DFT results

## BiLuO4 [#15]
DFT-PBE results
bulk modulus K: 129 GPa

## ScGdSi [#139]
DFT (r2SCAN) results
bulk modulus K: 76 GPa

## ZrNi3Be2 [P-62m]
DFT (r2SCAN) results
bulk modulus K: 169 GPa

## Bi4TlBa4Na [#23]
r2SCAN+rVV10 results
bulk modulus K: 29 GPa

## AcF3 [#194]
DFT (r2SCAN) results
bulk modulus K: 110 GPa

## W3Zn2O8 [#160]
DFT (r2SCAN) results
bulk modulus K: 160 GPa

## LuAgSn [P-62m]
DFT (r2SCAN) results
bulk modulus K: 84 GPa

## Mg2YLi [#225]
DFT (r2SCAN) results
bulk modulus K: 33 GPa

## Ta2Si [#140]
DFT-PBE results
bulk modulus K: 215 GPa

## BeLi2Cl4 [#227]
DFT (r2SCAN) results
bulk modulus K: 38 GPa

## Eu2Au2Cd [Immm]
DFT (r2SCAN) results
bulk modulus K: 56 GPa

## B2 YIn [Pm-3m]
DFT-PBE results
bulk modulus K: 57 GPa

## TaNi3Ga2 [P-3m1]
DFT (r2SCAN) results
bulk modulus K: 194 GPa

## MnNbGe [#189]
DFT (r2SCAN) results
bulk modulus K: 153 GPa

## Os7Ir5 [R-3]
DFT (r2SCAN) results
bulk modulus K: 408 GPa

## RhNiCaP2 [#139]
DFT (r2SCAN) results
bulk modulus K: 141 GPa

## ReMoW2B4 [#25]
DFT (r2SCAN) results
bulk modulus K: 347 GPa

## KCu2Au3 [P6/mmm]
DFT (r2SCAN) results
bulk modulus K: 92 GPa

## OsCoU2 [#5], treated as non-magnetic
DFT (r2SCAN) results
bulk modulus K: 220 GPa

## Os3YNdSi3 [#129], treated as non-magnetic
DFT (r2SCAN) results
bulk modulus K: 130 GPa

## MnRe5B2 [#38]
DFT (r2SCAN) results
bulk modulus K: 334 GPa

## LaFe4Al3O12 [P1]
r2SCAN+U results
bulk modulus K: 217 GPa

## Ir3ScC [#221]
DFT (r2SCAN) results
bulk modulus K: 269 GPa

## NiTeO4 [P21/c]
DFT (r2SCAN) results
bulk modulus K: 167 GPa

## Ho5O5Br3Cl2 [P4/nmm]
r2SCAN+rVV10 results
bulk modulus K: 49 GPa

## Tl2Cd3PoTe3 [P-3m1]
r2SCAN+rVV10 results
bulk modulus K: 28 GPa

## rhombohedral NiSe
DFT-PBE results
bulk modulus K: 102 GPa

## AlAu2Mg [#225]
DFT-PBE results
bulk modulus K: 101 GPa

## Pd2BaAs2 [#139]
DFT (r2SCAN) results
bulk modulus K: 82 GPa

## CaRuP [P4/nmm]
DFT (r2SCAN) results
bulk modulus K: 67 GPa

## Pb2ThO4 [P4/nmm]
r2SCAN+rVV10 results
bulk modulus K: 53 GPa

## ZnCd3Se4 [#121]
r2SCAN+rVV10 results
bulk modulus K: 57 GPa